DFT results

| compound | symmetry | case | functional | remark | net magnetic moment [μB/atom] | measured |
|---|---|---|---|---|---|---|
| NiCo3Mn4 | P4/mmm, No. 123 | (110) slab, film thickness 6.0 Å | GGA-PBEsol | - | 2.0 | - |
| NdNaO2 | I4_1/amd, No. 141 | (001) slab, film thickness 5.3 Å | GGA-PBEsol | - | 0.8 | - |
| NiMnF6 | R-3, No. 148 | - | GGA-PBEsol | - | 0.6 | saturation moment per atom = 0.569 μB (LiSbF6 type, 4.2 K, magnetization vs 1/H) |
| manganese ditelluride | P-3m1, No. 164 | isolated sheet, 1-layer | LDA (VWN) | - | 0.9 | - |
| Zn2NiPd3 | Cmmm, No. 65 | (010) slab, film thickness 12.7 Å | r2SCAN meta-GGA | - | 0.2 | - |
| GaFe5Ti4 | P4/mmm, No. 123 | (101) slab, film thickness 5.7 Å | GGA-PBEsol | - | 0.5 | - |
| MoCrSr4O8 | Cmmm, No. 65 | - | r2SCAN meta-GGA | - | 0.3 | - |
| MoTiZrO6 | P1, No. 1 | - | vdW-DF | - | 0.2 | - |
| Zr8Sc | - | (10-10) thin film, approximately 7 Å in thickness, {11-20}-oriented in the parent hexagonal frame, titanium in place of the outermost zirconium | GGA-PBEsol | - | 0.9 | - |
| Mo2W2ReS9Te | Cm | - | DFT-LDA | - | 0.0 | - |
| Ni3Fe2Mn | P4/nmm, No. 129 | (100) slab, film thickness 5.2 Å | r2SCAN meta-GGA | - | 2.1 | - |
| AmOCl | P4/nmm | - | r2SCAN meta-GGA | - | 2.0 | - |
| Ni4Fe3 | Immm, No. 71 | (110) slab, film thickness 10.1 Å | GGA-PBEsol | - | 1.5 | - |
| FeCo5Ga6 | Immm | (001) surface, 6.0 Å film | HISS | - | 0.9 | - |
| FeCo | Pm-3m, No. 221 | (110) slab, film thickness 5.9 Å | TM | - | 2.3 | - |
| hexagonal Pt3U | - | (0001) slab, film thickness 7.4 Å | PBEsol+SOC | - | 0.3 | - |
| PtFe3 | P6_3/mmc, No. 194 | - | GGA-PBEsol | - | 2.0 | PtFe3 (Cu3Au (L1_2) type, ordered, Pm-3m): saturation moment per atom = 2.2 μB (extrapolated to 0 K, magnetization) |
| Ni3PtCo3 | P6_3/m, No. 176 | (0001) slab, film thickness 6.1 Å | r2SCAN+rVV10 | - | 1.2 | - |
| VMg4O5 | I4/m, No. 87 | (001) slab, film thickness 8.5 Å | r2SCAN+D3(BJ)-ATM | not the ground state | 0.3 | - |
| AgNi2Co3 | P-6m2, No. 187 | (11-20) slab, film thickness 5.1 Å | HISS | doubtful: the cells may be in different spin or electronic states, so their differences needn't come from the stated change | 1.3 | - |
| NiCuCoMn | Pmmm, No. 47 | - | BEEF-vdW | - | 1.4 | - |
| NbVO4 | Cmm2, No. 35 | - | HSE06 hybrid DFT | - | 0.3 | - |
| MnPd2O6 | P-31m | sheet, 2 layers | HSE06 hybrid DFT | - | 0.3 | - |
| FeNb2 | I4/mcm, No. 140 | (100) slab, film thickness 9.0 Å | HSE06 hybrid DFT | - | 0.3 | - |
| IrK2Cl2Br4 | C2/m, No. 12 | - | vdW-DF-cx | - | 0.0 | - |
| MnInScSe3 | Cmcm, No. 63 | (110) slab, film thickness 7.4 Å | r2SCAN meta-GGA | not the ground state | 0.8 | - |
| Ni2Co5Ru2Fe | Cm, No. 8 | - | GGA-PBEsol | - | 0.9 | - |
| BaSrCo3O5 | Imm2 | - | GGA-PBEsol | - | 0.7 | - |
| MgVO3 | Cmcm | (010) surface, 5.1 Å film | DFT-LDA | - | 0.2 | - |
| Co4Ir3 | I4/mmm, No. 139 | - | GGA-PBEsol | doubtful: it relaxed to a cell whose proportions differ from the given one's by over 8% | 0.9 | - |
| copper(II) sulfate | P2_1/m, No. 11 | isolated sheet, 2-layer stack | r2SCAN+D3(BJ) | not the ground state | 0.2 | - |
| Mn2CrGeN | I4/mcm | - | GGA-PBEsol | doubtful | 0.2 | - |